transition state for the gas-phase reaction of MoCl5 with Si(OH)(NH2)3 to give Mo(OSi(NH2)3)Cl4 and HCl, doublet path; second reactant: a molecular model of a silanol on nitride; surface modeled: silicon nitride / ωB97X-D3(BJ) / magnitude of the imaginary vibrational frequency: 989 cm-1 / net Hirshfeld charge on the first reactant moiety: -0.11 e / integrated spin density on the atoms of reactant 1: 1.00
transition state for the oxidative addition reaction RhCl(CO) + SiH2Cl2 → Rh(SiH2Cl)Cl2(CO) in the gas phase, singlet pathway, elementary step 2 of 2 / ωB97X-D3(BJ) / magnitude of the imaginary vibrational frequency: 135 cm-1 / length of the additional Rh-Cl bond between the two reactants: 2.57 angstrom / MBO(Rh–Cl) for the additional bond between reactants 1 and 2: 0.31 / net Hirshfeld charge on the first reactant moiety: 0.02 e
[SiCl3(CH2CH2CH3)···cyclo-(OSiH2OSiH2OSiH2OSiH2)]‡ transition state on the gas-phase pathway to SiCl2(CH2CH2CH3)(OSiH2OSiH2OSiH2OSiH2Cl), singlet path; second reactant: a molecular model of a siloxane ring of four Si; surface modeled: silica / ωB97X-D3(BJ) / magnitude of the imaginary vibrational frequency: 65 cm-1 / net Hirshfeld charge on the first reactant moiety: -0.01 e
the transition state of the gas-phase reaction Al(CH3CH(CH3)O)(CH3)2 + HOSiH2OSiH2OH → Al(OSiH2OSiH2OH)(CH3)2 + CH3CH(CH3)OH, singlet path; path: proton relay through the neighboring OH; second reactant: a molecular model of a pair of neighbouring silanols; surface modeled: silica / ωB97X-D3(BJ) / magnitude of the imaginary vibrational frequency: 786 cm-1 / net Hirshfeld charge on the first reactant moiety: 0.03 e
the transition state of the gas-phase silylation SiH3N(CH3)2 + SiH4 → CH3N(CH3)SiH2SiH3 + H2, singlet path / ωB97X-D3(BJ) / magnitude of the imaginary vibrational frequency: 1207 cm-1 / length of the additional Si-H bond between the two reactants: 1.74 angstrom / MBO(Si–H) for the additional bond between reactants 1 and 2: 0.20 / net Hirshfeld charge on the first reactant moiety: 0.01 e
transition state of the gas-phase protolysis MoH2Cp2 + HCOOH → MoH2(HCOO)Cp + CpH, on the triplet potential energy surface / ωB97X-D3(BJ) / magnitude of the imaginary vibrational frequency: 1446 cm-1 / net Hirshfeld charge on the first reactant moiety: 0.07 e / integrated spin density on the atoms of reactant 1: 1.89
the transition state of the gas-phase oxidative addition Pt(CH3)2 + CH3CH2I → Pt(C2H5)(CH3)2I, singlet path / ωB97X-D3(BJ) / magnitude of the imaginary vibrational frequency: 68 cm-1 / length of the additional Pt-H bond between the two reactants: 1.84 angstrom / MBO(Pt–H) for the additional bond between reactants 1 and 2: 0.24 / net Hirshfeld charge on the first reactant moiety: -0.03 e
transition structure for the gas-phase conversion of HfCl4 and Si(OCH3)(OSiH3)3 into Hf(CH3O)Cl3 and SiCl(OSiH3)3, singlet path; second reactant: a molecular model of a methoxy group; surface modeled: silica / ωB97X-D3(BJ) (remark: another of the model's groups binds in the highest saddle, which may lie too low) / magnitude of the imaginary vibrational frequency: 92 cm-1 / length of the additional Hf-O bond between the two reactants: 2.27 angstrom / MBO(Hf–O) for the additional bond between reactants 1 and 2: 0.35 / net Hirshfeld charge on the first reactant moiety: -0.10 e
transition state for the gas-phase ligand-exchange reaction Rh(CH2CHCH2)3 + SiH2I2 → Rh(CH2CHCH2)2I + SiH2ICH2CHCH2, singlet PES / ωB97X-D3(BJ) / magnitude of the imaginary vibrational frequency: 45 cm-1 / net Hirshfeld charge on the first reactant moiety: 0.56 e
the transition state of the gas-phase reaction CH3C(O)OH + Si(NH2)(OSiH3)3 → NH3 + Si(OSiH3)3(OC(O)(CH3)), singlet path; second reactant: a molecular model of an amino group on oxide; surface modeled: silicon oxynitride / ωB97X-D3(BJ) / magnitude of the imaginary vibrational frequency: 147 cm-1 / net Hirshfeld charge on the first reactant moiety: -0.13 e
the transition state of the gas-phase reaction Al(CH3CH(CH3)O)(CH3)2 + SiH(OSiH3)3 → Al(Si(OSiH3)3)(CH3)2 + CH3CH(CH3)OH, singlet path, step 2 of 2; second reactant: a molecular model of a hydride; surface modeled: silica / ωB97X-D3(BJ) (remark: another of the model's groups binds in the highest saddle, which may lie too low) / magnitude of the imaginary vibrational frequency: 108 cm-1 / length of the additional Al-O bond between the two reactants: 1.95 angstrom / MBO(Al–O) for the additional bond between reactants 1 and 2: 0.47 / net Hirshfeld charge on the first reactant moiety: 0.08 e
transition state for the gas-phase silylation reaction Ga(CH3)3 + SiHCl3 → Ga(SiCl3)(CH3)2 + CH4, singlet PES / ωB97X-D3(BJ) / magnitude of the imaginary vibrational frequency: 1342 cm-1 / length of the additional Ga-H bond between the two reactants: 1.69 angstrom / MBO(Ga–H) for the additional bond between reactants 1 and 2: 0.25 / net Hirshfeld charge on the first reactant moiety: 0.09 e
saddle point for the gas-phase Ni(CH2CHCH2)2 + HCOOH → Ni(CH2CHCH2)(HCOO) + CH3CHCH2 protonolysis reaction, singlet PES / ωB97X-D3(BJ) / magnitude of the imaginary vibrational frequency: 1235 cm-1 / length of the additional Ni-H bond between the two reactants: 1.90 angstrom / MBO(Ni–H) for the additional bond between reactants 1 and 2: 0.16 / net Hirshfeld charge on the first reactant moiety: 0.20 e
transition state of the gas-phase reaction Al(CH3CH(CH3)O)(CH3)2 + Si(OCH3)(OSiH3)3 → Al(CH3CH(CH3)O)(CH3O)(CH3) + Si(CH3)(OSiH3)3, singlet path; second reactant: a molecular model of a methoxy group; surface modeled: silica / ωB97X-D3(BJ) / magnitude of the imaginary vibrational frequency: 58 cm-1 / length of the additional Al-Si bond between the two reactants: 2.84 angstrom / MBO(Al–Si) for the additional bond between reactants 1 and 2: 0.12 / net Hirshfeld charge on the first reactant moiety: 0.15 e
saddle point for the gas-phase SiBr4 + HI → SiBr3I + HBr protonolysis reaction, singlet PES / ωB97X-D3(BJ) / magnitude of the imaginary vibrational frequency: 641 cm-1 / length of the additional Br-I bond between the two reactants: 3.28 angstrom / MBO(Br–I) for the additional bond between reactants 1 and 2: 0.14 / net Hirshfeld charge on the first reactant moiety: -0.25 e
the transition state of the gas-phase oxidative addition Ru(C6H6) + CH3OH → RuH(C6H6)(CH3O), triplet path / ωB97X-D3(BJ) / magnitude of the imaginary vibrational frequency: 1276 cm-1 / net Hirshfeld charge on the first reactant moiety: 0.16 e / integrated spin density on the atoms of reactant 1: 1.65
transition state of the gas-phase reaction CoCp(CO) + SiH3NHSiH3 → CoH(N(SiH3)2)Cp(CO), singlet path; second reactant: a molecular model of an imide bridge; surface modeled: silicon nitride / ωB97X-D3(BJ) / magnitude of the imaginary vibrational frequency: 1086 cm-1 / net Hirshfeld charge on the first reactant moiety: 0.22 e
transition state of the gas-phase reaction HfCpCl3 + cyclo[OSiH2OSiH2OSiH2OSiH2] → Hf(OSiH2OSiH2OSiH2OSiH2Cl)CpCl2, singlet path; second reactant: a molecular model of a siloxane ring of four Si; surface modeled: silica / ωB97X-D3(BJ) / magnitude of the imaginary vibrational frequency: 23 cm-1 / net Hirshfeld charge on the first reactant moiety: 0.18 e
transition state of the gas-phase ligand exchange Ru(C2H5)Cp(CO)2 + AlH3 → RuHCp(CO)2 + AlH2(C2H5), singlet PES / ωB97X-D3(BJ) / magnitude of the imaginary vibrational frequency: 453 cm-1 / length of the additional Ru-Al bond between the two reactants: 2.93 angstrom / MBO(Ru–Al) for the additional bond between reactants 1 and 2: 0.24 / net Hirshfeld charge on the first reactant moiety: 0.39 e
transition state of the gas-phase reaction Ru(tmm)(CO)2 + C6H5OH → RuH(OC6H5)(tmm)(CO)2, singlet path; second reactant: a molecular model of a phenolic hydroxyl; surface modeled: an oxidised carbon mask, or a resist; tmm: trimethylenemethane / ωB97X-D3(BJ) / magnitude of the imaginary vibrational frequency: 861 cm-1 / length of the additional C-H bond between the two reactants: 1.92 angstrom / MBO(C–H) for the additional bond between reactants 1 and 2: 0.14 / net Hirshfeld charge on the first reactant moiety: 0.27 e
transition state for the gas-phase ligand-exchange reaction SiCl(CH3)3 + BH3 → SiHCl(CH3)2 + BH2CH3, singlet PES / ωB97X-D3(BJ) / magnitude of the imaginary vibrational frequency: 152 cm-1 / length of the additional Si-B bond between the two reactants: 2.22 angstrom / MBO(Si–B) for the additional bond between reactants 1 and 2: 0.33 / net Hirshfeld charge on the first reactant moiety: 0.21 e
AlF3 + SiH3 → AlF2 + SiH3F TS (abstraction, gas phase), doublet pathway / ωB97X-D3(BJ) / magnitude of the imaginary vibrational frequency: 146 cm-1 / length of the additional Al-Si bond between the two reactants: 2.64 angstrom / MBO(Al–Si) for the additional bond between reactants 1 and 2: 0.55 / net Hirshfeld charge on the first reactant moiety: -0.14 e / integrated spin density on the atoms of reactant 1: 0.56
transition state of the gas-phase oxidative addition Rh(C2H4)(acac) + H2O → RhH(C2H4)(acac)(OH), singlet path; acac: acetylacetonate / ωB97X-D3(BJ) / magnitude of the imaginary vibrational frequency: 978 cm-1 / net Hirshfeld charge on the first reactant moiety: 0.18 e
transition state of the gas-phase silylation WH2Cp2 + SiH4 → WH(SiH3)Cp2 + H2, singlet PES / ωB97X-D3(BJ) / magnitude of the imaginary vibrational frequency: 1059 cm-1 / length of the additional H-Si bond between the two reactants: 1.77 angstrom / MBO(H–Si) for the additional bond between reactants 1 and 2: 0.25 / net Hirshfeld charge on the first reactant moiety: 0.42 e
transition state for the gas-phase ligand-exchange reaction PtCl2(CO)2 + SiH2I2 → PtClI(CO)2 + SiH2ClI, singlet PES / ωB97X-D3(BJ) / magnitude of the imaginary vibrational frequency: 82 cm-1 / net Hirshfeld charge on the first reactant moiety: 0.00 e
the transition state of the gas-phase reaction Ru(tmm)(CO)2 + Si(OOH)(OSiH3)3 → RuH(OOSi(OSiH3)3)(tmm)(CO)2, singlet path; second reactant: a molecular model of a hydroperoxide; surface modeled: silica; tmm: trimethylenemethane / ωB97X-D3(BJ) / magnitude of the imaginary vibrational frequency: 953 cm-1 / length of the additional C-H bond between the two reactants: 1.88 angstrom / MBO(C–H) for the additional bond between reactants 1 and 2: 0.14 / net Hirshfeld charge on the first reactant moiety: 0.26 e
transition state for the gas-phase ligand-exchange reaction InF3 + BH3 → InHF2 + BH2F, singlet pathway, elementary step 2 of 2 / ωB97X-D3(BJ) / magnitude of the imaginary vibrational frequency: 128 cm-1 / length of the additional In-B bond between the two reactants: 2.68 angstrom / MBO(In–B) for the additional bond between reactants 1 and 2: 0.19 / net Hirshfeld charge on the first reactant moiety: 0.01 e
transition state of the gas-phase ligand exchange Pt(acac)2 + SiH2Cl2 → Pt(acac)Cl + SiH2ClOC(CH3)(CHC(CH3)(O)), singlet path, step 1 of 2; acac: acetylacetonate / ωB97X-D3(BJ) / magnitude of the imaginary vibrational frequency: 152 cm-1 / net Hirshfeld charge on the first reactant moiety: 0.18 e
[HF···cyclo-(OSiH2OSiH2OSiH2)]‡ transition state on the gas-phase pathway to HOSiH2OSiH2OSiH2F, singlet path; second reactant: a molecular model of a siloxane ring of three Si; surface modeled: silica / ωB97X-D3(BJ) / magnitude of the imaginary vibrational frequency: 601 cm-1 / net Hirshfeld charge on the first reactant moiety: -0.06 e
transition state of the gas-phase reaction Hf(N(CH3)2)4 + cyclo[NHSiH2NHSiH2] → Hf(NHSiH2NHSiH2N(CH3)2)(N(CH3)2)3, singlet path, step 2 of 2; second reactant: a molecular model of a silazane ring of two Si; surface modeled: silicon nitride / ωB97X-D3(BJ) / magnitude of the imaginary vibrational frequency: 97 cm-1 / net Hirshfeld charge on the first reactant moiety: 0.16 e
transition state of the gas-phase reaction Ru(C2H5)Cp(CO)2 + Si(NH2)4 → Ru(NHSi(NH2)3)(C2H5)(CO)2 + CpH, singlet path; second reactant: a molecular model of an amino group; surface modeled: silicon nitride / ωB97X-D3(BJ) (remark: another of the model's groups binds in the highest saddle, which may lie too low) / magnitude of the imaginary vibrational frequency: 1178 cm-1 / length of the additional Ru-N bond between the two reactants: 2.18 angstrom / MBO(Ru–N) for the additional bond between reactants 1 and 2: 0.39 / net Hirshfeld charge on the first reactant moiety: -0.08 e
transition state for the gas-phase reaction of MoCl5 with SiH3NHSiH3 to give Mo(N(SiH3)2)Cl4 and HCl, doublet path; second reactant: a molecular model of an imide bridge; surface modeled: silicon nitride / ωB97X-V / magnitude of the imaginary vibrational frequency: 887 cm-1 / net Hirshfeld charge on the first reactant moiety: 0.03 e / integrated spin density on the atoms of reactant 1: 1.00